Computed values

PBE predicts that a (111) thin film of CoSi2 (cobalt disilicide) (about 9 Å thick, with vanadium in place of the outermost silicon) has an electronic DOS in a window of about ±0.2 eV centered on the Fermi energy of 0.494 states/eV per atom.
PBEsol predicts that millerite (nickel sulphide) in R3m, no. 160 has an electronic DOS in a window of about ±0.2 eV centered on the Fermi energy of 0.461 states/eV per atom.
r²SCAN gives the (111) surface plane of NiSi2 (nickel disilicide) in Fm-3m, no. 225 (d_slab = 12.6 Å) an electronic DOS in a window of about ±0.2 eV centered on the Fermi energy of 0.292 states/eV per atom.
PBEsol predicts that NiPdGeSi in Pmm2, no. 25 has an electronic DOS in a window of about ±0.2 eV centered on the Fermi energy of 0.297 states/eV per atom, a mean Fermi speed of 6.207 10⁵ m/s, a G_VRH of 49.34 GPa, an isotropic Young's modulus in the Voigt–Reuss–Hill (VRH) scheme of 134.4 GPa, a Poisson's ratio (Voigt–Reuss–Hill average) of 0.362 and a longitudinal wave speed cL in a polycrystal of 5.271 km/s.
PBE predicts that the (110) surface plane of L21 SnCo2Ti (d_slab = 4.2 Å) has an electronic DOS in a window of about ±0.2 eV centered on the Fermi energy of 0.905 states/eV per atom and a largest atomic spin magnetic moment of 0.003 μ_B.
r²SCAN gives the (10-10) surface plane of YMg2 Laves phase (d_slab = 10.4 Å) an electronic DOS in a window of about ±0.2 eV centered on the Fermi energy of 0.980 states/eV per atom.
PBEsol predicts that the (100) surface plane of MnP-type rhodium monogermanide (d_slab = 5.7 Å) (remark: doubtful) has an electronic DOS in a window of about ±0.2 eV centered on the Fermi energy of 0.680 states/eV per atom.
PBEsol predicts that the (11-20) surface plane of AuPd in R-3m, no. 166 (d_slab = 8.5 Å) has an electronic DOS in a window of about ±0.2 eV centered on the Fermi energy of 1.033 states/eV per atom.